At the HSEsol level, Tl2ZnSnSe4 (I-4) shows an atomic volume of 28.8 Å³/atom.
According to HSE06, Ba5Lu2Hf5O18 (Pm) has a net magnetic moment μ of 0.00 μB/atom.
At the PBE level, FeCrF6 (R-3) shows an atomic volume of 13.1 Å³/atom.
According to r²SCAN+rVV10, K2Mg(CO3)2 (R-3m) has an atomic volume of 11.7 Å³/atom.